Simulation summary

As1 Cr3 N1 (100) surface in I4/mcm, 10.5-Å-thick slab by r2SCAN (remark: doubtful) => average nearest-neighbor distance 2.055 angstrom, distance between the top and bottom atomic planes of the slab 10.26 angstrom, minimum distance between any two atoms 1.894 angstrom